Calculated properties

compound & space group & method & result \\
\hline
MoB$_{2}$O$_{6}$ & Cm & r²SCAN & shear modulus 22 GPa; Young's modulus 58 GPa \\
WNbZr$_{4}$N$_{6}$ & Pm & r²SCAN & density 8.80 g/cm³; cohesive energy 6.99 eV/atom; states at Fermi level 0.32 per eV per atom \\
Cu$_{4}$CaO$_{3}$ & Pmma & r²SCAN & volume 11.8 Å³ per atom \\
TaV2Al & Fm-3m & r²SCAN & density 8.32 g/cm³; cohesive energy 5.54 eV/atom \\